Simulation summary

monoclinic Pd4AuIn (100) (C2/m), 16.8 Å thick film / PBEsol (remark: doubtful) / density of states within about 0.2 eV of the Fermi level 0.565 states/eV per atom
Nb2VMo (F-43m), neutral V vacancy, 32-atom cell, from the pure elements / mBEEF (remark: doubtful: it includes the strain energy of another functional's geometry) / defect formation energy 3.10 eV
tetragonal Nb2Ni (100) (I4/mcm), 12.3 Å thick film / HISS / density of states within about 0.2 eV of the Fermi level 0.748 states/eV per atom
Ti2Ta, (10-11)-oriented film, approx. thickness 9 Å, Zr instead of the outermost Ti / r2SCAN / work function 4.22 eV
tetragonal ordered Mg0.8Zn0.2In (101) (P4/mmm), 6.3 Å thick film / HISS / work function 4.04 eV
orthorhombic ZrSnS3Se (Pmn21), ultrathin sheet, 3-layer / LDA (remark: doubtful: the gap is so narrow that the bands may be crossed or inverted) / calculated band gap 0.04 eV
monoclinic ordered Cs0.5K0.5InI2 (P2/m), neutral vacant In site (site 1 of 2), 32-atom supercell, referenced to the pure elements / PBEsol / defect formation energy 0.78 eV
monoclinic GeGa4Se7 (Pc), neutral vacant Ge site, 48-atom simulation cell / HISS / calculated widest gap near the Fermi level 1.671 eV / net spin moment of the cell 2 μB / largest spin moment on one atom 0.401 μB
triclinic ordered SnPtS0.5Se3.5 (P1), neutral Se antisite on the Pt site (next to 6 Se), 36-atom simulation cell / HSE06 / calculated widest gap near the Fermi level 1.097 eV / calculated gap between filled and empty levels 1.097 eV
orthorhombic CdHg2S2Se (Cmc21), Cl dopant on a Se site, 1/6 substitution / r2SCAN+D3(BJ) / calculated widest gap near the Fermi level 0.311 eV / calculated gap between filled and empty levels 0.000 eV
Si7C2Ge5 (C2) / PBEsol / calculated widest gap near the Fermi level 0.384 eV / calculated gap between filled and empty levels 0.384 eV
rhombohedral Pt3NiO8 (R-3m), ultrathin sheet, 2-layer / r2SCAN+rVV10 (remark: doubtful) / hole mass (harmonic mean over directions) 3.041 m_e